{"compound": "cubic Co2FeAl (110)/cubic BAs (110) interface, lattice match 2", "method": "r²SCAN+rVV10 with HSE06 band edges", "remark": "this method failed a lab check: a barrier's change between two metals on one substrate", "E_c − E_F at the interface [eV]": 1.33, "E_F − E_v at the interface [eV]": 0.428}
{"compound": "Tl3Sr2YO8", "space_group": "Pmc2_1", "method": "DFT-r2SCAN", "volumetric mass density [g/cm^3]": 8.18, "E_hull (compound itself excluded from the hull) [meV/atom]": 6, "atomisation energy per atom [eV per atom]": 4.64}
{"compound": "P-3m1 MgCl2(0001) on P63/mmc GaS(0001), fit 2", "method": "r²SCAN+rVV10", "interface separation energy [J/m2]": 0.184, "shortest distance across the interface [Å]": 3.51, "interface dipole Δ [eV]": -0.0142}
{"compound": "a-Sc2Si2O7/GaN", "method": "dielectric-dependent PBE0", "remark": "a learned potential made the glass", "calculated E_g of the dielectric [eV]": 7.46}
{"compound": "MgIn2GeN4", "space_group": "I-42m", "method": "DFT-r2SCAN", "volumetric mass density [g/cm^3]": 5.84, "E_hull (compound itself excluded from the hull) [meV/atom]": 40, "atomisation energy per atom [eV per atom]": 4.07}
{"compound": "Ga2Ti2O7", "space_group": "I4/m", "system": "partner: Cu(001), face: (1 1 0)", "method": "r²SCAN+rVV10", "r2SCAN+rVV10 work of adhesion W_ad with Cu(001) [J/m2]": 0.91, "r2SCAN+rVV10 wetting ratio with Cu(001)": 0.22}
{"compound": "ScTi14Re5OsB18", "space_group": "Amm2", "method": "DFT-r2SCAN", "ΔE_f [eV per atom]": -0.91}
{"compound": "tetragonal AlInP2 (100) [zincblende (110)] on tetragonal Ba2CaWO6 (001)", "method": "r²SCAN+rVV10 with HSE06 band edges", "valence band offset of AlInP2 with respect to Ba2CaWO6 [eV]": 2.33, "conduction band offset of AlInP2 with respect to Ba2CaWO6 [eV]": 0.269}
{"compound": "CaSi contact to Ge (110)", "method": "r²SCAN with HSE06 band edges", "E_c − E_F at the interface [eV]": 0.578, "E_F − E_v at the interface [eV]": 0.0750}
{"compound": "F-43m AlSb(110) on I-42d CuAlTe2(110)", "method": "r²SCAN+rVV10 with HSE06 band edges", "valence band offset of AlSb with respect to CuAlTe2 [eV]": 0.373, "conduction band offset of AlSb with respect to CuAlTe2 [eV]": -0.184}
{"compound": "monoclinic Pd5B2 (201)/tetragonal TeO2 (101) interface", "method": "r²SCAN+rVV10 with HSE06 band edges", "remark": "this method failed a lab check: a barrier's change between two metals on one substrate", "E_c − E_F at the interface [eV]": 1.87, "E_F − E_v at the interface [eV]": 2.25}
{"compound": "LaErIr2(212)", "space_group": "P4/mmm", "method": "DFT-PBEsol", "workfunction [eV]": 3.07}